Computed values

SCAN predicts that rhombohedral Al4B3P3As4 (space group No. 160) (uniaxially strained by +1.5% along [0001]) has a hole eff. mass (directional harmonic avg.) of 0.297 m0. N12 gives chalcopyrite ZnSiP2 (space group I-42d) (-0.8% biaxial strain in the (110) plane) a hole eff. mass (directional harmonic avg.) of 0.307 m0, a ΔE vs. the undeformed cell of 1.688 meV per atom and an average of the two in-plane principal stresses (tension taken as positive) of -1.679 GPa. In experiments on unstrained ZnSiP2 (I-42d), the hole mass is 0.4 m_e (300 K, Hall effect). r2SCAN meta-GGA gives monoclinic CuBS2 (space group No. 4) (+1.5% strain along [001], no Poisson relaxation) (remark: doubtful) a hole eff. mass (directional harmonic avg.) of 1.620 m0. r2SCAN+D3(BJ)+SOC gives monoclinic C28H10F8Se4 (space group No. 14) (in the C28H10F8S4 lattice) (remark: doubtful) a hole eff. mass (directional harmonic avg.) of 1.679 m0. r2SCAN meta-GGA gives trigonal silver aluminum selenide (space group No. 156) a hole eff. mass (directional harmonic avg.) of 0.536 m0. PBEsol+D3(BJ) predicts that C32H22CuN8O4S4 (space group P1) (remark: doubtful: the gap is so narrow that the bands may be inverted) has a hole eff. mass (directional harmonic avg.) of 3.334 m0. MS-PBEl gives orthorhombic La2LiO3H (space group No. 71) (+3% shear, axes [100] and [010]) a hole eff. mass (directional harmonic avg.) of 0.974 m0. N12 gives rhombohedral InCu2TlCl6 (space group No. 148) (remark: doubtful) a hole eff. mass (directional harmonic avg.) of 5.634 m0. r2SCAN meta-GGA gives BiNbO4 (space group Cmc21) (+2% uniaxial strain along [010], other dimensions held) a hole eff. mass (directional harmonic avg.) of 1.480 m0, a ΔE vs. the undeformed cell of 1.625 meV per atom and a uniaxial stress (tension positive) of 2.302 GPa. DFT (PBEsol) predicts that Ag3ClI2 (space group Imm2) has a hole eff. mass (directional harmonic avg.) of 0.453 m0. DFT-LDA predicts that orthorhombic sulfur dioxide (space group No. 41) (under an applied pressure of 2 GPa) has a hole eff. mass (directional harmonic avg.) of 1.335 m0. rVV10 gives Hf2S3Se (space group Cm) a hole eff. mass (directional harmonic avg.) of 0.668 m0.